Computed values

HgMgS4Zn2 in R3m, (11-20) face, 9.8 Å film
functional: HSEsol
computed lowest direct bandgap: 2.637 eV